First-principles data

PBE0-D3(BJ) on r2SCAN+rVV10 geometries run on amorphous SiO2 of low density, reaction Si-O + H2 → Si-H + H-O of one molecule with one Si-O bond, at the bond with the lowest transition state found (remark: barely checked against measurements; the glass is a bond-switching model; probably about 0.2 eV too low, to judge by coupled cluster on molecules) finished: ΔE‡ relative to the molecule's lowest minimum beside the bond = 2.06 eV
ωB97M-V with measured sublimation enthalpies run on reaction Ru(dmbd)(CO)3(g) + 17/3 O3(g) → Ru(s) + 6 CO2(g) + 3 CO(g) + 5 H2O(g), dmbd: 2,3-dimethylbutadiene (remark: this method missed its lab check) finished: reaction enthalpy ΔH at T = 298 K = -45.99 eV
RPBE//rev-vdW-DF2 run on reaction Ir(EtCp)(cod)* → Ir(cod)* + (EtCp)* on Ir(211), cod: 1,5-cyclooctadiene (remark: an adsorbate's ring lies on the surface, and has nearly left its metal) finished: activation energy (E_a) relative to the adsorbed reactant state = 0.15 eV
HISS run on Si vacancy with added 3 H near the interface of pseudomorphic Si0.5Ge0.5 on Si(001), in the silicon, 3.4 Å away from interface 1 (remark: one site in one model; the defect moves or rebonds away from this site; not checked against measurements) finished: binding energy against dissociation into 3 free H atoms (positive = bound), with charge -1 conserved = 9.42 eV, energy released on binding 3 free H atoms, E_F at mid-gap of Si0.5Ge0.5 = 9.63 eV
RPBE on r2SCAN geometries run on GaP (F-43m), recoiling Ga atom, bonded to 4 P, 144-atom cell at 0 K, kicked along [0.34 0.92 -1], 49° from pointing at a bonded neighbour, on a line that passes 1.0 Å from the Ga atom 3.7 Å ahead, one trajectory after a recoil of 11.9 eV (remark: not checked against measurements) finished: total formation energy of the relaxed residual defects = 5.65 eV
DD-PBE0 on HSE06 geometries run on sapphire (aluminum oxide), oxygen-site fluorine complexed with aluminum-site magnesium, charge -1, spin 1/2, about C1 symmetry, nucleus: Mg with 1 F at 1.94 Å and 5 O at 1.95 to 2.16 Å, part of the defect, 3.49 Å from the atom with the most spin (remark: this charge is never the stable one) finished: e²qQ/h for ²⁵Mg = 7.39 MHz, ∫(ρ↑ − ρ↓) dV over the atom's Voronoi cell = 0.052 electrons
ωB97M-V//ωB97X-D3(BJ) run on gaseous SeH(OSiMe3), name: hydrido(trimethylsiloxo)selenium (remark: not checked against measurements; spin-contaminated) finished: vertical photodetachment energy of the anion = 2.91 eV
LDA on r2SCAN+rVV10 geometries run on M-phase (P21/c) ZrO2 (001) film with 6 layers of metal ions and vacuum on both sides, unpassivated slab, 2×1 in-plane supercell, 1 Ti in place of Zr per 54 Å², dopants in the second cation plane (remark: the same calculation in r2SCAN+rVV10 missed its lab check) finished: segregation energy relative to the slab center (negative = favorable) = -0.167 eV per Ti
hybrid DFT (HSE06) run on rhombohedral BTO, interstitial chromium (remark: a lower state may be missing; a charge may not be stable; the carriers may be the host's own; a further charge may be stable; this method missed its lab check) finished: maximum stable charge state = 6 e
rev-vdW-DF2 run on pristine m-ZrO2(001), ordered monolayer of the sulfonic acid C6H6O3S (R-SO3H → RSO3* + H*, R = phenyl, H* on a surface anion), molecular coverage 3.73 nm⁻², 1 per periodic cell (remark: not checked against measurements; the surface may rebuild to a lower form; includes a rearrangement of the surface) finished: reaction energy per molecule relative to the uncoated surface and gas-phase molecules (negative = favorable) = -2.76 eV, reaction energy per unit area relative to the uncoated surface and gas-phase molecules (negative = favorable) = -10.3 eV/nm²
r2SCAN+rVV10 run on H-covered Ge(111) with one adatom bound to each topmost Ge, etch step (*Ge)2GeH2 → the surface without it + GeH2(g) (GeH2 leaving; once the site has reacted with 1 H2), periodic slab with a lateral area of 1.25 nm² (remark: this method missed its lab check on barriers; a lower path may exist; includes the relief of any strain from the step before; no saddle was found) finished: ΔE‡ = 3.45 eV
rev-vdW-DF2 run on pristine m-HfO2(-111) surface, band of the Hf-O stretch of O bonded to Hf and Mo (mixed with the Mo-Cl stretch of Cl bonded to Mo; one mode per cell) at the reacting site after the step MoCl5 → MoCl4* + Cl*, lateral cell size 1.3 nm² (remark: not checked against measurements; the product may have lower forms) finished: IR intensity per cell with the field normal to the surface = 3.0 km/mol
rev-vdW-DF2 on r2SCAN+rVV10 geometries run on SnO2 in the amorphous state, one Ar atom, site of lowest insertion energy in one supercell, nearest atom of the unperturbed glass 2.06 Å from its center, tightest contact Ar–O 2.70 Å (remark: not checked against measurements; a learned potential made the glass; bonds of the glass change) finished: incorporation energy E_inc (free-gas reference, negative means bound) = 2.17 eV
r2SCAN+rVV10 run on CaMgSi2O6 in the amorphous state, one Ar atom, at one cell's bottleneck, in a ring of 1 Ca, 2 Mg, 3 Si and 6 O atoms, centred 1.53 Å from the nearest atom of the undisturbed glass, closest contact Ar to O 2.50 Å, at the transition state (remark: a learned potential made the glass; bonds of the glass change) finished: Bader topological charge of Ar = -0.03 e, Δr_max of the host atoms = 1.39 Å, deformation energy of the glass = 2.20 eV
DFT (r2SCAN) run on zinc oxide, zinc-site gallium complexed with zinc-site sodium, charge 0, C1 symmetry, local vibrational mode: the 2nd highest of 3 found about its light atoms, mostly of atoms other than the defect's Na (remark: its lab check passed, but had no case like this; the defect has a further local mode, which wasn't calculated; may lie within the host's longitudinal optical band) finished: wave number within the harmonic approximation = 598 1/cm
r2SCAN on r2SCAN+rVV10 geometries run on hydroxylated (001) surface of anatase TiO2 with 4.7 terminal OH groups per nm², Cl atom (bonded to Si) of intact adsorbed Si(nPr)Cl3, coverage 0.78 × 10¹⁴ cm⁻² (remark: the real surface's full reconstruction is left out) finished: ground-state q_Bader(Cl) = -0.74 e, q_Bader(Cl) with the core hole (hole charge included) = 0.02 e, ΔN_Bader of the adsorbate (core-hole state minus ground state, overestimates charge transfer) = 0.17